an O vacancy near the interface of orthorhombic HfO2(100) on amorphous SiO2, 2.1 Å into the amorphous SiO2 from interface 2, at a site bonded to 2 Si, Fermi level at the VBM of orthorhombic HfO2, against O2 molecules by HISS (remark: one site in one model; not converged with the cell's size; not checked against measurements) -> defect formation energy in charge state +2 1.45 eV